## rock-salt GeSe
DFT-r2SCAN results
calculated band gap Eg: 0.00 eV
experiment: GeSe (orthorhombic, Pnma): band gap 1.16 eV

## K3P in #194
PBE0 results
calculated band gap Eg: 1.48 eV

## W4S3Se4Te in Cm, +1.6% uniaxial strain along [010], other dimensions held
r2SCAN+D3(BJ) results
calculated band gap Eg: 0.83 eV

## AlGa3P4 in P-43m, +1.2% biaxial strain in the (001) plane
HSE06@PBE results
calculated band gap Eg: 2.07 eV

## IrPt3Ge2Si2 in Pm
DFT-r2SCAN results
calculated band gap Eg: 0.00 eV

## NaLiH2 in P4/mmm, +2% biaxial strain in the (001) plane
GW (G₀W₀@PBE) results
calculated band gap Eg: 5.68 eV

## Hf4Zr4C3N5 in Cm, +5.4% shear strain between [100] and [010]
r2SCAN+SOC results
calculated band gap Eg: 0.00 eV

## K2BiNbO6 in #123
revTPSS results
calculated band gap Eg: 0.00 eV

## ZrTiNbN3 in #44
DFT-PBEsol results
calculated band gap Eg: 0.00 eV

## ScGe2SbTe5 in #156
DFT-HSE06 results
calculated band gap Eg: 0.65 eV

## BaSrTi2O6 in #123
GW (G₀W₀@PBE) results
calculated band gap Eg: 3.22 eV
experiment: Ba0.5Sr0.5TiO3 (alloy, Pm-3m): optical gap 3.05 eV (film, spin-coated at 5500 rpm on Si, annealed at 850 C, Tauc plot from reflectance)

## BN in F-43m, at 4.5 GPa
DFT-HSE06 results
calculated band gap Eg: 5.80 eV
experiment: BN (cubic, F-43m) at ambient pressure: band gap 6.4 eV

## RbN2 in #139, (100) in-plane biaxial strain of +1.5%
DFT (LDA) results
calculated band gap Eg: 0.00 eV

## MoSiC2 in #156, (0001) in-plane biaxial strain of +0.75%
DFT-PBE results
calculated band gap Eg: 0.00 eV

## MgS in F-43m
RPBE results
calculated band gap Eg: 3.58 eV

## CuSnO2, 2D sheet, ε_biax = -1.5% in plane
PW91 results
calculated band gap Eg: 0.00 eV

## HgZn2S2Se in #156
DFT-PBE results
calculated band gap Eg: 0.64 eV

## Hf2Zr2Si3Ge in Pm, -2.4% biaxial strain in the (001) plane
DFT-PBE results
calculated band gap Eg: 0.00 eV

## CaCN2 in R-3m
GW (G₀W₀@PBE) results
calculated band gap Eg: 5.44 eV

## Cs2MnSnTe4 in #70, uniaxial ε_[010] = +3.6%, ε⊥ = 0
DFT-PBE results
calculated band gap Eg: 0.61 eV

## zinc-blende SiGe in F-43m
GFN1-xTB (tight binding) results
calculated band gap Eg: 0.34 eV
experiment: Si0.5Ge0.5 (alloy, amorphous): optical gap 1.45 eV (film, hydrogenated a-Si,Ge:H, about 50 at.% Ge, glow discharge, Tauc plot)

## PbZrBr6, sheet, -1.5% biaxial strain in its plane
HSE06@PBE results
calculated band gap Eg: 4.01 eV

## ScTaO4 in #119, uniaxial strain ε = -3% along [100]
DFT-r2SCAN results
calculated band gap Eg: 3.33 eV

## Ba3SrNb2O9 in #164
GLLB-SC results
calculated band gap Eg: 5.61 eV